| formula | space group | functional | remark | energy of formation [eV/atom] | experiment |
|---|---|---|---|---|---|
| rock-salt CaSe | Fm-3m | PBE+D3 | - | -2.09 | formation enthalpy -88 kcal/mol (298 K) |
| PbNbSrBaO6 | Pmmm | MACE-MPA-0 (machine-learned potential) | - | -2.44 | - |
| ReMoS6 | P4/m | GGA-PBE | doubtful: it includes the strain energy of another functional's geometry | -0.16 | - |
| Zr3NbSe8 | Pmm2 | r2SCAN+D3(BJ) | - | -1.27 | - |